First-principles data

C [Fd-3m], O on C's site next to O on C's site, charge +1, spin 1/2, about Cs symmetry, nucleus: C with 4 C at 1.53 to 1.55 Å, 2.33 Å from the atom with the most spin, mean of 2 alike | r²SCAN on HSE06 geometries (remark: in a test radical the isotropic part was over 25% off the all-electron value) | isotropic HFCC for ¹³C: 46.7 MHz | b(¹³C) (where A∥ = a + 2b): 4.44 MHz
4H-SiC [P63mc], Cl on C's site next to P on Si's site, 4H polytype, charge +1, spin 1/2, on the hexagonal site of C and the hexagonal site of Si, about Cs symmetry, nucleus: C with 4 Si at 1.88 to 1.90 Å, 4.4 Å from the atom with the most spin | HSE06 | isotropic HFCC for ¹³C: 23.6 MHz | b(¹³C) (where A∥ = a + 2b): 1.45 MHz | integrated spin magnetization in the atom's Voronoi volume: 0.015 electrons | s-orbital spin population in the atom's PAW sphere: 0.003 electrons | Np↑ − Np↓ in the atom's PAW sphere: 0.008 electrons